Calculated properties

We ran PBE on rhombohedral AlZn6Sb in R-3m and found that its atomic volume is 18 A^3/atom.

We ran LDA on tetragonal Co8Nb3Ta in P-4m2 (biaxially strained by -1% in the (001) plane) and found that its atomic volume is 12 A^3/atom.

When trigonal Mo2Re2S7Se in P3m1 is calculated with PBE+D3(BJ), the atomic volume is 17 A^3/atom.

We ran PBE on monoclinic MoNbTe3 in P21/m and found that its atomic volume is 24 A^3/atom.